Computed values

| Formula | Symmetry | Theory | Density [g cm⁻³] | Energy of cohesion [eV per atom] | N(E_F) [per eV per atom] |
|---|---|---|---|---|---|
| Cu2HfGa | Fm-3m | r²SCAN | 10.77 | 4.53 | 0.27 |